HSE06 on r2SCAN geometries run on amorphous InGaZnO4 generated with a cooling rate of 3 K/ps, Ga atom (bonded to 4 O at 1.81 to 1.88 Å) (the higher in coupling of 2 such), defect-free, melt-quenched sample 5 (remark: such values missed their lab check; a learned potential made the glass) finished: quadrupole coupling C_Q of ⁷¹Ga = 19.3 MHz